Simulation summary

| Crystal | Space group | Case | Method | Remark | Result | experiment |
|---|---|---|---|---|---|---|
| ordered Mg0.8Zn0.2Se | I4/m | - | r2SCAN | - | density 4.590 g/cm³; mean distance to the nearest neighbour 2.695 Å; lattice constant a 8.606 Å; lattice constant c 5.446 Å; mean distance from the Se site to its 6 nearest neighbours 2.722 Å | - |
| Ga2NP | R3m | ε_biax = +3% in the (0001) plane | LDA | - | volume 16 Å³ per atom | - |
| NaCaCoH6 | F-43m | - | HSE06 | - | calculated smallest direct gap 4.492 eV | - |
| SiTe | F-43m | - | rev-vdW-DF2 | - | calculated band gap 0.0 eV | SiTe (amorphous): optical gap = 1.24 eV (mobility edge to mobility edge transition, pump-probe reflectivity) |
| LuScAu2O6 | P2/m | ε_biax = +4.5% in the (100) plane | PBEsol | - | volume 14 Å³ per atom | - |
| Li2CuVS3Se | Cm | - | MACE-MPA-0 (machine-learned potential) | - | bulk modulus 16 GPa | - |
| InGa5P3Bi3 | P3m1 | - | r2SCAN | - | density 6.123 g/cm³; mean distance to the nearest neighbour 2.507 Å; lattice constant a 4.195 Å; lattice constant c 21.06 Å; mean distance from the Bi site to its 4 nearest neighbours 2.716 Å | - |
| Co2RhNi3Cd6 | Immm | - | LDA | - | density of states within about 0.4 eV of the Fermi level 1.172 states/eV per atom; largest spin moment on one atom 0.000 μB | - |
| ordered MgS0.2Se0.2Te0.6 | R3m | under uniaxial strain of -0.8% in the [0001] direction | MVS | - | calculated band gap 2.9 eV | - |
| Mo2CuRh | I4/mmm | - | MACE-MPA-0 (machine-learned potential) | - | volume 14 Å³ per atom | - |
| InGa6As5Sb2 | Imm2 | - | PET-OMat-S (machine-learned potential) | without LO-TO splitting | top optical phonon 249 cm⁻¹ | - |
| WPt2Ni | P4/mmm | - | PBEsol | - | volume 14 Å³ per atom | - |
| wolframite-type ScNbO4 | P2/c | - | r2SCAN | without LO-TO splitting | top optical phonon 821 cm⁻¹ | - |
| RuGe | Pm-3m | - | PET-OMAD-S (machine-learned potential) | without LO-TO splitting | top optical phonon 169 cm⁻¹ | - |
| ZnInF6 | R-3 | - | PBEsol | - | density of states within about 0.2 eV of the Fermi level 0.952 states/eV per atom; shear modulus (Hill average) 19.71 GPa; Young's modulus (Hill average) 42.70 GPa; elastic constant C11 36.82 GPa; elastic constant C12 -9.16 GPa; elastic constant C13 17.47 GPa | - |
| ilmenite-type CdSnO3 | - | - | SevenNet-0 (machine-learned potential) | - | lowest optical phonon at the zone centre (negative if imaginary) 97.49 cm⁻¹ | - |
| Ca2Au2PBi | P3m1 | 4 GPa | PBEsol | - | density of states within about 0.2 eV of the Fermi level 0.099 states/eV per atom | - |
| Cs2AsOF5 | I4mm | - | optB88-vdW | doubtful: it includes the strain energy of another functional's geometry | energy of formation -2.5 eV per atom | - |
| TlAlNAs | R3m | - | HSE06 | - | calculated band gap 0.0 eV | - |
| CaPdTe | I41md | - | PBEsol | - | energy of formation -1.0 eV per atom | - |
| BeSe | P42/mnm | - | TM | - | volume 18 Å³ per atom | - |
| Au2AsPO8 | C2 | - | AM05 | doubtful: it relaxed to a cell whose proportions differ from the given one's by over 8% | calculated smallest direct gap 1.617 eV | - |
| YCuW2O8 | P-1 | - | PBEsol | - | calculated smallest direct gap 1.428 eV | - |
| ordered SrS0.5Se0.5 | P4/mmm | ε_biax = -1.5% in the (110) plane | PET-OMat-S+D3(BJ) (machine-learned potential) | - | energy relative to the unstrained cell 5.260 meV/atom; mean in-plane stress, positive in tension -2.068 GPa | - |